crystal	system	theory	remark	Si-Cl distance in the transition state (breaking bond) [Å]	magnitude of the transition state's imaginary frequency (rigid slab) [cm-1]	net Bader charge on the adsorbate in the transition state [e]	zero-point correction to the forward barrier [eV]
SiCl2F(ads) → SiClF(ads) + Cl(ads) on Si-terminated PtSi(011) (axes b < a < c)	-	rev-vdW-DF2	-	2.68	106	-0.26	-0.03
the reaction SiH3Cl* → SiH3* + Cl* on Si-terminated C54-TiSi2(111) precovered with 10.3 Cl per nm²	1.36 nm² cell	rev-vdW-DF2	the layer has a lower arrangement that the search missed; the barrier may be too high, as the path starts above the reactants' lowest state; the surface itself rearranges; counts from the reactant's rearranged layer; the top may be too high, as its layer is in a higher form than the reactant's; may include a further rebuilding of the surface	2.58	134	-0.49	-0.02
the reaction SiH2Cl2* → SiH2Cl* + Cl* on Co/Si-terminated CoSi(100)	-	rev-vdW-DF2	it probably has a faster way to split	2.92	36	-0.44	-0.01
SiCl3I* → SiCl2I* + Cl* on the Si-terminated (10-11) surface of hexagonal MoSi2	-	rev-vdW-DF2	the surface itself rearranges	2.35	82	-0.41	-0.03